When Al2BPAs2 in P3m1 (at 6 GPa) is calculated with GGA-PBEsol, the lowest optical phonon at the zone centre (negative if imaginary) is 49.80 cm⁻¹, the mean lattice thermal conductivity at 300 K is 16.81 W/(m K), the lattice thermal conductivity across the c axis at 300 K is 18.82 W/(m K), the lattice thermal conductivity along the c axis at 300 K is 12.77 W/(m K) and the mean lattice thermal conductivity at 300 K with a single isotope of each element is 16.85 W/(m K).
We ran MACE-MPA-0 (machine-learned potential) on HfRu₂P₂ in I4/mmm, No. 139 and found that its lowest optical phonon at the zone centre (negative if imaginary) is 69.86 cm⁻¹.
We ran N12 on ZrNbZn in I4mm, No. 107 and found that its lowest optical phonon at the zone centre (negative if imaginary) is 132.2 cm⁻¹.
We ran HSE on Rb2PbCd2Te4 in C2/m and found that its lowest optical phonon at the zone centre (negative if imaginary) is 29.96 cm⁻¹.
When BeZn₄SeTe₄ in Imm2, No. 44 ((001)-plane biaxial strain: -1.5%) is calculated with GGA-PBEsol, the lowest optical phonon at the zone centre (negative if imaginary) is 43.35 cm⁻¹, the mean electronic relative permittivity is 8.512 and the long-wavelength refractive index (mean over directions) is 2.917.
We ran GGA-PBEsol on AuSn₂In in I4̄m2, No. 119 (cell parameters taken from AuAg₂In) and found that its lowest optical phonon at the zone centre (negative if imaginary) is 87.60 cm⁻¹.
When ordered Cd₀.₇₅Zn₀.₂₅Te in Amm2, No. 38 (ε_[100] = +1.5%, uniaxial) is calculated with bond-order (force field), the lowest optical phonon at the zone centre (negative if imaginary) is 49.31 cm⁻¹.
When HfV₂Ga₄ in I4/mmm, No. 139 is calculated with GGA-PBEsol, the lowest optical phonon at the zone centre (negative if imaginary) is 99.36 cm⁻¹.